r2SCAN meta-GGA run on GaCr2Se4 in Fd-3m finished: real part of the dielectric function at 633 nm = 8.8, imaginary dielectric function ε2(633 nm) = 4.7